Computed values

[rev-vdW-DF2] CH3OH(ads) → CH3O(ads) + H(ads) on Ru(10-15) at a PhEt precoverage of 1.8 nm⁻², 1.69 nm² cell, PhEt: ethylbenzene (remark: this method missed its lab check on clean surfaces' barriers; any barrier to entering the layer is left out): TS energy vs. gas-phase reactant = -0.31 eV